Simulation summary

When cesium silver cerium chloride (CsAg2CeCl6) in R-3 is calculated with r2SCAN+U, the nearest-neighbour bond length d(Ag–Cl) is 2.75 angstrom, the nearest-neighbour bond length d(Ce–Cl) is 2.78 angstrom and the nearest-neighbour bond length d(Cs–Cl) is 3.50 angstrom. We ran r2SCAN on Y2RhGe3 in Pmm2 and found that its density of states at the Fermi energy is 0.45 per eV per atom. When CuC4ONH7Cl in C2/m is calculated with r2SCAN+rVV10, the N 2p PDOS per atom integrated over occupied states is 3.4, the occupied N 2p band center relative to the valence band maximum is -5.08 eV, the H 1s PDOS per atom integrated over occupied states is 0.7, the occupied H 1s band center relative to the valence band maximum is -5.54 eV, the Cu 3d PDOS per atom integrated over occupied states is 9.6 and the occupied Cu 3d band center relative to the valence band maximum is -1.51 eV. We ran r2SCAN + SOC on C12H10Cl3N2Sb in P-1 and found that its valence-band spin splitting is 0.00 meV, its spin-splitting parameter α of the valence band is 0.00 eV Å, its conduction-band spin splitting is 0.00 meV and its CB spin-splitting coefficient α is 0.00 eV Å. We ran r2SCAN on intermetallic La2YCu6 in P6/mmm and found that its 5d-projected local density of states at the Fermi level per eV per lanthanum atom is 1.07, its 4f-projected local density of states at the Fermi level per eV per lanthanum atom is 0.13, its 4d-projected local density of states at the Fermi level per eV per yttrium atom is 0.92 and its 3d-projected local density of states at the Fermi level per eV per copper atom is 0.074. When Cu5ZnIn2 in P4/mmm is calculated with r2SCAN, the average Bader charge of Cu is -0.15 e, the average Bader charge of Zn is 0.15 e and the average Bader charge of In is 0.30 e. When Sr2Ag3GaSn4 in P-4m2 is calculated with r2SCAN, the real part of the relative permittivity at 633 nm is 0.99 and the imaginary part of the relative permittivity at 633 nm is 20. We ran r2SCAN on yttrium platinum phosphide (Y2Pt3P) in Fmmm and found that its Vzz(P) is -2.05 ×10²¹ V/m² and its η of the EFG at P is 0.12. When cerium mercury fluoride (CeHgF6) in Fm-3m is calculated with r2SCAN shifted to the HSE06 gap, the long-wavelength index of refraction is 1.52, the electronic dielectric constant is 2.32, the n(589 nm) is 1.55, the Abbe number Vd is 25, the direct absorption onset at α = 1 μm⁻¹ is 4.65 eV and the calculated absorption edge offset above Eg is 0.46 eV. When Y6BiP3S2 in C2/m is calculated with r2SCAN, the volume-specific absorption cross-section σ_abs/V of a small sphere in H₂O (400–700 nm) is 10 μm²/μm³ and the volume-specific absorption cross-section σ_abs/V of a small sphere in H₂O (700–1350 nm) is 16 μm²/μm³. When Cs2Cu(SeO4)2·4H2O in P21/c is calculated with r2SCAN shifted to the HSE06 gap, the index of refraction at 589 nm along a principal axis tilted 32° from a is 1.54, the index of refraction for b-polarized light (589 nm) is 1.55 and the n (λ = 589 nm, E at 12° to c) is 1.57. When rubidium lithium neptunium oxide (RbLi6NpO6) in R-3m is calculated with r2SCAN shifted to the HSE06 gap, the long-wavelength index of refraction is 1.80, the electronic dielectric constant is 3.23, the n(589 nm) is 1.83, the double refraction at long wavelengths is 0.059, the refractive-index anisotropy at 589 nm is 0.063 and the Abbe number Vd is 37. We ran HSE06 on Th(HPO3)2 in P-3m1 and found that its calculated energy band gap is 6.99 eV. We ran r2SCAN+rVV10 on C13H8Br2O in Ccc2 and found that its C 2p PDOS per atom integrated over occupied states is 2.8, its occupied C 2p band center relative to the valence band maximum is -4.46 eV, its H 1s PDOS per atom integrated over occupied states is 0.7, its occupied H 1s band center relative to the valence band maximum is -5.47 eV, its O 2p PDOS per atom integrated over occupied states is 4.6 and its occupied O 2p band center relative to the valence band maximum is -2.83 eV. We ran r2SCAN on Na2Rh2GeO6 in C2/m and found that its Vzz(Na) is -0.74 ×10²¹ V/m², its η of the EFG at Na is 0.73, its magnitude of the Na quadrupole coupling constant is 1.87 MHz, its max. NQR freq. (Na) is 1.01 MHz, its Vzz(Rh) is -1.35 ×10²¹ V/m² and its η of the EFG at Rh is 0.80. We ran r2SCAN+U on SrMnSbO6 in P312 and found that its unscreened free-electron (Drude) plasma energy is 0.59 eV, its lowest volume plasmon energy Ep is 23.87 eV, its total solar absorptance of an opaque surface is 84 %, its visible transmittance T_vis at a film thickness of 10 nm is 91 %, its energy width ΔE of the hyperbolic window is 0.00 eV and its mean imaginary dielectric constant ε₂ due to interband transitions at wavelengths of 800 to 2500 nm is 4.9. When lithium barium copper phosphide (LiBa2CuP2) in P-6m2 is calculated with r2SCAN, the me* is 0.59 mₑ. When Ta2PtSe2S4 in C2/m is calculated with r2SCAN+rVV10, the shear modulus is 25.2 GPa, the modulus of elasticity is 64.3 GPa, the Poisson's ratio σ is 0.28, the density is 7.64 g/cc, the bulk modulus −V(∂P/∂V) is 35.0 GPa and the elastic anisotropy index Aᵁ is 5.3. When titanium gallium arsenide (Ti6Ga2As) in P-62m is calculated with r2SCAN, the reflectance at 450 nm is 47 %, the reflectance at 550 nm is 43 %, the reflectance at 633 nm is 52 % and the reflectance at 650 nm is 52 %. When cesium lithium zirconium telluride (Cs2Li2ZrTe4) in C222 is calculated with r2SCAN+rVV10, the magnitude of the Zr quadrupole coupling constant is 2.93 MHz, the max. NQR freq. (Zr) is 0.876 MHz, the Vzz(Te) is 4.93 ×10²¹ V/m² and the η of the EFG at Te is 0.68. When LaMg2Ni9 in R-3m is calculated with r2SCAN, the imaginary part of the interband dielectric function at 0.5 eV is 101, the imaginary part of the interband dielectric function at 0.75 eV is 70, the imaginary part of the interband dielectric function at 1 eV is 49, the imaginary part of the interband dielectric function at 1.25 eV is 41, the imaginary part of the interband dielectric function at 1.5 eV is 30 and the imaginary part of the interband dielectric function at 2 eV is 22. When intermetallic Cu6Au2Zn in C2/m is calculated with r2SCAN, the mean imaginary dielectric constant ε₂ due to interband transitions at wavelengths of 800 to 2500 nm is 48. We ran r2SCAN on lanthanum palladium platinum germanide (La2PdPt3Ge4) in P-4m2 and found that its La 5d PDOS per atom integrated over occupied states is 2.1, its centroid of the occupied La 5d PDOS (EF = 0) is -2.78 eV, its La 4f PDOS per atom integrated over occupied states is 0.2, its centroid of the occupied La 4f PDOS (EF = 0) is -2.18 eV, its Pd 4d PDOS per atom integrated over occupied states is 9.2 and its centroid of the occupied Pd 4d PDOS (EF = 0) is -3.42 eV. When Hf3SiO8 in I-42m is calculated with r2SCAN, the energy offset between the first and second valence bands is 0.00 eV. We ran r2SCAN+rVV10 on FrPH2 in Pmmn and found that its E_above_hull is 0.0 meV/atom, its density is 3.93 g/cc and its energy of formation including the spin-orbit interaction is -0.339 eV per atom. We ran r2SCAN on intermetallic Mg8AgZn2 in Immm and found that its reflectance at 450 nm is 83 %, its reflectance at 550 nm is 81 %, its reflectance at 633 nm is 80 % and its reflectance at 650 nm is 80 %. We ran r2SCAN on EuMg3SiN4 in I41/a and found that its average Bader charge of Eu is 1.41 e, its average Bader charge of Mg is 1.68 e, its average Bader charge of Si is 3.11 e and its average Bader charge of N is -2.39 e. We ran r2SCAN+rVV10 on CaLaO2I in P21/m and found that its electron density-of-states effective mass is 2.4 mₑ, its effective DOS Nc (T = 300 K) is 9.5e+19 cm⁻³, its energy distance from the lowest conduction band to the next is 0.00 eV, its hole effective mass is 3.2 mₑ, its mh* (DOS) is 8.3 mₑ and its VB effective density of states at 300 K is 6e+20 cm⁻³. When sodium iridium copper hydride (Na2IrCuH6) in P-3m1 is calculated with r2SCAN, the hole eff. mass (ab plane) is 2.9 mₑ and the m*h,∥c is 0.86 mₑ. When intermetallic TiNbCuAu in P4mm is calculated with r2SCAN, the ħω_p is 3.16 eV, the square root of the mean-square Fermi velocity is 3.23 ×10⁵ m/s, the product of electrical resistivity ρ and carrier mean free path λ is 17.3 ×10⁻¹⁶ Ω m², the ħω_p,min is 1.87 eV, the maximum plasma frequency is 3.63 eV and the resistivity scaling figure of merit ρλ for the best axis is 13.0 ×10⁻¹⁶ Ω m². When intermetallic RhPtZn6 in Fmmm is calculated with r2SCAN, the ΔEf is -0.32 eV per atom. We ran r2SCAN+rVV10 on LiCSO3F3 in P21/c and found that its K/G is 2.34, its longitudinal sound velocity is 3.50 km/s, its transverse speed of sound is 1.83 km/s, its vm is 2.05 km/s, its Debye temperature (ΘD) is 260 K and its minimum lattice thermal conductivity κ_min is 0.73 W/m·K.